Calculated properties

Formula & Space group & Case & Theory & Remark & Result \\
\hline
otherwise clean, 2×1-reconstructed silicon(001) & - & reaction CH3* + H* → CH4(g) (recombinative desorption) at facing atoms of two dimer rows (Si-CH3 and Ge-H), 2.36 nm² surface cell & r²SCAN+rVV10 & a bare dimer is flat rather than buckled in some state & zero-point correction to the activation barrier -0.09 eV; zero-point correction to the reaction energy to the separated products 0.00 eV \\
clean β-Ga2O3(010) slab & - & surface Ga atom (bonded to 3 O, and to F of the adsorbate; 0.1 Å below the adsorbate-free surface's top heavy atom; Ga-O 1.80 to 1.88 Å, Ga-adsorbate F 1.89 Å) beside reacted HF (split into F (on Ga) and H (on O)), surface coverage 0.73 nm⁻² & PBEsol ΔSCF on r²SCAN+rVV10 geometries & its lab check passed, but had no case like this; the surface is metastable, as it has a lower form; other products may be lower & gallium 2p3/2 core-electron binding energy shift (ΔCEBE) from the same level in the substrate 1.04 eV \\
corundum (aluminum(III) oxide) & - & Cl–Si defect pair (Cl_O–Si_Al), q = -1, S = 1/2, approximately C1 symmetry & DD-PBE0 on HSE06 geometries & - & total aluminum spin population 0.07 electrons; total chlorine spin population 0.07 electrons; total oxygen spin population 0.30 electrons; total silicon spin population 0.55 electrons \\
(2×1)-reconstructed Si(100) surface with each dimer atom capped by a single I & - & etch step (*Si)2(*SiI)SiI + HF(g) → (*Si)2(*SiI)SiF + HI(g) (HF replacing I), 1.18 nm² supercell & transition-state theory on HSE06-D3(BJ)//r²SCAN+rVV10 with a ωB97M-V cluster correction & r2SCAN+rVV10 missed its lab check on barriers; includes the strain of a crowded layer & log10 of the forward rate per vacant site (s⁻¹) from the gas at a reactant partial pressure of 1 Torr and 25 °C -16.2; log10 of the forward rate per vacant site (s⁻¹) from the gas at a reactant partial pressure of 1 Torr and 250 °C -8.0; log10 of the forward rate per vacant site (s⁻¹) from the gas at a reactant partial pressure of 1 Torr and 600 °C -3.6; log10 of the rate constant in s⁻¹ for passage from the adsorbed state through the TS at 25 °C -10.4; log10 of the rate constant in s⁻¹ for passage from the adsorbed state through the TS at 250 °C -1.1 \\
a-In-Ga-O (cation ratio In:Ga = 1:2) & - & Ga atom (bonded to 4 O at 1.81 to 1.92 Å) (the higher in coupling of 2 such), defect-free, melt-quenched sample 6 & LAK on r²SCAN geometries & such values missed their lab check; a learned potential made the glass & nuclear quadrupole coupling constant C_Q of ⁷¹Ga 20.0 MHz \\
4H-SiC & P63mc & Pt on Si's site, 4H polytype, charge -2, spin 1, on the hexagonal site of Si, about C3v symmetry & HSE06 & the ground state is unsure & total carbon spin population 0.94 electrons; total platinum spin population 0.77 electrons; total silicon spin population 0.29 electrons \\
Ge(110):H with one H on every top-layer Ge atom, after uptake of 2.2 HCl per nm² & - & reaction HCl(g) → HCl(surface, split or whole), surface unit cell of 1.36 nm² & RPBE//r²SCAN+rVV10 & r2SCAN+rVV10 missed its lab check on metals; a rebuilt layer, which a real surface needn't reach & average reaction energy from zero to this coverage -0.03 eV; mean ΔE_rxn from 1.5 nm⁻² up to this coverage -0.26 eV \\
fluorinated (001) surface of monoclinic HfO2 with a bridging F coverage of 7.6 nm⁻² & - & C atom (bonded to H and 3 F) of intact adsorbed CHF3, surface coverage 0.95 nm⁻² & r²SCAN ΔSCF on r²SCAN+rVV10 geometries & its lab check passed, but had no case like this; one of several forms of this termination; the surface is metastable, as it has a lower form; less sure, as electrons probably drifted into a level that the hole pulls down & C 1s binding energy (referenced to the vacuum level of the adsorbate-free surface, calibrated to one measured line) 298.23 eV \\
Mo(110) with one threefold-site O atom per two top-layer Mo atoms (2×1 periodicity) & - & Cl atom (bonded to 3 Mo of the surface) of reacted WCl5 (split into Cl4W (on Mo and O) and Cl (on Mo)), surface coverage 0.89 nm⁻² & PBEsol ΔSCF on r²SCAN+rVV10 geometries & its lab check passed, but had no case like this; other products may be lower & BE(Cl 2p3/2) relative to the Fermi edge with single-line experimental calibration 199.00 eV \\
restructured a-SiO2 with OH groups after adsorption of 4.1 HF molecules per nm² & - & surface unit cell of 1.45 nm² & RPBE//r²SCAN+rVV10 & a rebuilt layer, which a real surface needn't reach; one patch of a glass that a learned potential made & change in the vacuum level from the unmodified surface, with potentials aligned deep in the slab 0.35 eV \\
dissociation of adsorbed Al(N(CH3)2) into adsorbed Al and adsorbed N(CH3)2 on Al/Ru-terminated RuAl(110) & - & - & r²SCAN+rVV10//rev-vdW-DF2 & this method puts whole depositions too far uphill; the slab's lower magnetic state isn't used & ΔE_rxn (species adsorbed separately) 0.40 eV \\
the gas-phase ion-pair formation e⁻ + IrCp(NCMe) → IrCp⁻ + MeCN⁺ + e⁻ & - & NCMe: acetonitrile & ωB97M-V//ωB97X-D3(BJ) & not checked against measurements & E_th (thermochemical, 0 K) 13.69 eV \\
c-boron nitride & - & B vacancy defect, overall spin moment 1 μB when the defect charge is -2, 0 μB when it is -3 & HSE06 & such values missed their lab check & full width at half maximum of the emission band at 0 K for electron capture at charge -2 0.65 eV \\
B_i near the a-Al2O3/a-InGa3Zn2O8 interface & - & 1.4 Å into the amorphous InGa3Zn2O8 from interface 2, bonded to 4 O at charge +3, bonded to 1 Ga + 2 O at charge +1 & TASK & one site in one model; shallow levels aren't counted; includes a wider rearrangement of the stack; the defect moves or rebonds away from this site; its depth differs with its charge & equilibrium charge state for E_F = E_VBM of a-InGa3Zn2O8 3 e; charge state of lowest formation energy at the conduction band minimum of amorphous InGa3Zn2O8 1 e \\
β-Si3N4(10-10) with 4.5 NH2 and 4.5 NH per nm² & - & band of the N-H stretch of NH bonded to two Si (2 modes per cell) at the reacting site after the step N-H* + HfCl4 → N-HfCl3* + HCl, 1.3 nm² cell & PBEsol & not checked against measurements; the product may have lower forms; rough, from few k-points & in-plane IR intensity per cell (x + y) 70 km/mol \\
reaction Ru(EtCp)(dmpd)* + H* → Ru(EtCp)* + Hdmpd* on Ru(10-15) & - & Hdmpd: 2,4-dimethyl-1,3-pentadiene, dmpd: 2,4-dimethylpentadienyl & harmonic transition-state theory on optB88-vdW//rev-vdW-DF2 & the same calculation in rev-vdW-DF2 missed its lab check on barriers; an adsorbate's ring lies on the surface, and has nearly left its metal; the barrier may be far too high, as the path may not begin at the reactant's lowest pose; only an estimate, as no saddle converged & log10 of the backward rate constant in site⁻¹ s⁻¹ at 300 °C and unit coverages -16.0 \\
6-atom Fe cluster on the bare AlN(10-10) surface & - & most favorable stacked or standing-up configuration & r²SCAN+rVV10 & - & minimum intra-cluster Fe-Fe bond length 2.29 Å; closest contact with a surface N atom 1.91 Å; total Bader charge of the cluster 0.58 e; Hirshfeld-partitioned net spin moment on the supported cluster 20.0 μ_B; adhesion energy of the cluster to the support, without cluster relaxation energy (positive = attractive) 9.83 eV \\
vacuum-separated ZrO2 (101) slab containing 5 cation planes and constructed from the tetragonal structure (space group P42/nmc) & - & orientation given for a 3.6 × 3.6 × 5.2 Å bulk cell, excess oxygen bound as peroxide, 4 O per 45 Å² cell on each surface & r²SCAN on r²SCAN+rVV10 geometries & not checked against measurements; it may have no barrier to the lower form; only metastable & γ_surf (mean of both faces, relative to the crystal and free O2 at 0 K) 2.02 J/m2; E_rel w.r.t. monoclinic P21/c bulk and O2(g) at 0 K 653.5 meV per cation; E_ads per O bound as peroxide (vs. bare film + O2, negative if favorable) 0.555 eV; magnitude of the vacuum-level step across the film 0.15 eV \\
I elimination from SiI3OC(CH3)(CHC(CH3)(O))* on Ni/Si-terminated NiSi(010), lattice axes ordered b < a < c, yielding SiI2OC(CH3)(CHC(CH3)(O))* + I* & - & - & harmonic transition-state theory on r²SCAN+rVV10//rev-vdW-DF2 & the same calculation in rev-vdW-DF2 missed its lab check on barriers; the barrier may be too low, as DFT didn't follow the whole path; it probably has a faster way to split & log10 of the backward rate constant in site⁻¹ s⁻¹ at 300 °C and unit coverages -4.3; log10 of the reactive sticking probability at 300 °C 0.0 \\
clean rutile TiO2(110) & - & ordered monolayer of the carboxylic acid C13H23F3O2 (R-COOH → RCOO* + H*, R = 12,12,12-trifluorododecyl, H* on a surface anion) & optB88-vdW on rev-vdW-DF2 geometries & not checked against measurements; sensitive to the slab's thickness; a small difference, which magnifies errors; at one density or more, not every molecule is bonded to the surface; at one density or more, protons moved, so the layer isn't quite the equation's product & differential reaction energy per molecule from 3.49 to 3.92 molecules/nm² (negative = favorable) -1.6 eV \\
a free-standing (10-10) film of 5 cation layers cut from hexagonal (P-3m1) La2O3 & - & indexed on a 3.9 × 3.9 × 6.1 Å cell, bare & r²SCAN+rVV10 & not checked against measurements & mean cation–anion bond length in cation layer 1 (numbered from the higher-vacuum-level side) 2.382 Å; mean cation–anion bond length in cation layer 2 (numbered from the higher-vacuum-level side) 2.448 Å; mean cation–anion bond length in cation layer 3 (numbered from the higher-vacuum-level side) 2.440 Å; mean cation–anion bond length in cation layer 4 (numbered from the higher-vacuum-level side) 2.447 Å; mean cation–anion bond length in cation layer 5 (numbered from the higher-vacuum-level side) 2.383 Å \\
reactant complex of the gas-phase abstraction Nb((CH3)3CN)(N(CH3)2)3 + CH3 → Nb((CH3)3CN)(CH3NCH2)(N(CH3)2)2 + CH4 & - & in the doublet electronic state & PW6B95-D3(BJ)//ωB97X-D3(BJ) & not checked against measurements & enthalpy at 298 K with respect to the infinitely separated reactants -10.1 kJ/mol \\
the gas-phase silylation SiBr4 + SiH2Cl2 → SiHCl2SiBr3 + HBr & - & - & ωB97X-D3(BJ) & - & Si-Si distance (new bond in the first product) 2.31 Å; Si-Si Mayer bond order (new bond in the first product) 0.90; reaction-centre Si charge in the first product by Hirshfeld partitioning 0.18 e; new H–Br bond length in the second product 1.42 Å; Mayer bond order of the second product's new hydrogen–bromine bond 0.99 \\
the reaction Al(N(CH3)2)* → Al* + N(CH3)2* on Al/Cu-terminated θ-CuAl2(101) & - & - & rev-vdW-DF2 & this method puts whole depositions too far uphill & ΔE_rxn (species adsorbed separately) -0.01 eV \\
diamond:In (Fd-3m host, 3.12% In occupancy of the C sites, 5.5×10²¹ dopants per cm³) & - & periodically doped with neutral impurities, r2SCAN cell parameters from before doping, excluding SOC & LAK on r²SCAN geometries & not checked against measurements; its carriers are neither clearly free nor bound; the valence band edge is ill-defined & calculated mean energy of the lowest dopant-induced gap band relative to the valence-band maximum 0.38 eV; calculated lower band edge of the lowest impurity band inside the band gap above the valence-band top 0.12 eV; calculated top of the lowest impurity-derived gap band above E_v 1.60 eV; occupancy of the lowest in-gap impurity band 97 %; In site-projected fraction of the lowest impurity band in the gap 29 %; weight on In neighbor sites of the lowest-lying impurity band in the gap 39 % \\
aqueous Ti-O scission with HF as the etching species (Ti(OH)3-OTi(OH)3 cluster for TiO2) & - & microsolvated by 6 extra waters, 1 mol/L etchant, metal binds the entering ligand first & r²SCAN-D4/SMD//B3LYP-D4 & this method missed its lab check; includes the metal's uptake of water; the metal may hold too few waters; forms with a further bridge, which can be much lower, were left out & G_rel of the reactant complex (RC) at 25 °C, with the infinitely separated reactants set to zero -24.5 kJ/mol; Gibbs free energy of the first transition state (Ti-F bond formation) relative to the separated reactants at 25 °C 1.7 kJ/mol; ΔG(separated reactants → intermediate) at 25 °C, with the bond still intact and a new ligand other than water on the metal -51.9 kJ/mol; Gibbs energy of the Ti–O cleavage transition state (TS2) at 25 °C measured from the reactants at infinite separation -5.8 kJ/mol; Gibbs free energy change from the separated reactants to the product complex at 25 °C -14.1 kJ/mol \\
bare Rh(111) & - & band of the in-plane vibration of H bonded to three Rh (the lower in wavenumber of 2 such; one mode per cell) at the reacting site before the step Et* + H* → C2H6 (earlier: C2H6 dissociates at a bond to H), 1.0 nm² cell & rev-vdW-DF2 & not checked against measurements & infrared band strength per cell for out-of-plane polarisation 0.0 km/mol \\
Cl_i defect in amorphous In-Zn oxide, cation ratio In:Zn = 1:5 & - & average over sites & DD-PBE0 & a learned potential made the glass; not checked against measurements; a lower hop is often missed; one hop doesn't show how mobile it is & smallest single-hop migration energy barrier for Cl at charge -1 1.43 eV \\
the gas-phase ligand exchange W(CH3)3F3 + Al(CH3)3 → W(CH3)4F2 + Al(CH3)2F & - & - & ωB97M-V//ωB97X-D3(BJ) & not checked against measurements & enthalpy of reaction at 298 K -47.7 kJ/mol; Gibbs free energy of reaction at 100 °C and 1 bar -46.3 kJ/mol; Gibbs free energy of reaction at 200 °C and 1 bar -46.1 kJ/mol; Gibbs free energy of reaction at 300 °C and 1 bar -46.0 kJ/mol; Gibbs free energy of reaction at 400 °C and 1 bar -45.8 kJ/mol \\
tetragonal dizinc stannate (Zn2SnO4) & P4_122, #91 & P-for-Sn substitution & HSE06 + a hydrogenic model with r²SCAN's band mass & the host's gap may be too narrow; this method missed its lab check & E(+1/0) - E_VBM 3.28 eV; E_CBM - E(+1/0) 0.03 eV \\
AlN (wurtzite, overall cation-site occupancy: Mg 25%, Zr 25%, adjacent basal planes filled with dopants in turn) & - & stress: 0, cell: Al24Mg12Zr12N48, polarization switching: homogeneous, path: via layered hexagonal & r2SCAN & not checked against measurements & polarization switching barrier 60.9 meV per formula unit; energy of the switched state referenced to the as-built state, dopants staying on the same sites 0.0 meV per formula unit; P_s along c (ΔP/2) 116.9 μC cm⁻² \\
initially bare Ir(100), after adsorbing 3.4 N per nm² & - & 1.18 nm² cell & r²SCAN+rVV10 & a rebuilt layer, which a real surface needn't reach & ⟨q_Bader⟩ before modification, surface Ir sites taking up 1 added N -0.06 e; final-state mean Bader charge of surface iridium bonded to 1 added N 0.23 e; mean Ir–Ir back-bond length before modification, for back bonds that stay intact, surface Ir bonded to 1 of the added N 2.675 Å; mean interatomic distance along intact Ir–Ir back bonds in the modified surface, for surface Ir binding 1 added N 2.755 Å \\